reaction MoH2Cp2* + O* → MoH2(Cp)* + cyclo[CH(O)CHCHCHCH]* on Mo(111) by RPBE//rev-vdW-DF2 (remark: this method puts whole depositions too far uphill; an adsorbate's ring lies on the surface, and has nearly left its metal) → energy of reaction with all species adsorbed separately 0.24 eV
cleavage of SiH₃N(CH₃)₂* into SiH₂N(CH₃)₂* + H* on a δ-Ni₂Si(100) slab (cell axes b < a < c) terminated by Ni and pre-covered by 5.7 Cl per nm², supercell area of 1.05 nm² by r²SCAN+rVV10//rev-vdW-DF2 (remark: the same calculation in rev-vdW-DF2 missed its lab check on clean surfaces' barriers; the layer rearranges into a higher form than its reference, and a lower one may exist) → TS energy vs. gas-phase reactant -2.03 eV, change in transition-state energy from the clean surface, with both energies relative to the gas 0.40 eV